Q: What does r²SCAN+U give for Rb8MnW3O16 (Pm) (remark: the magnetic order is undecided)?
A: The net moment is 0.04 μB per atom.

Q: What does DD-r²SCANH with spin-orbit coupling give for OsSi2P4 (Pc, monoclinic)?
A: The calculated band gap is 1.32 eV.